First-principles data

r²SCAN+D4 predicts that Mg3ZnSeSTe2 (Pm) (2 + 2 superlattice) has an effective mass of electrons of 0.24 m_e.
SCAN+rVV10 predicts that Cs2Zn2AsP (P-6m2) (1 + 1 superlattice) has an effective mass of electrons of 0.36 m_e.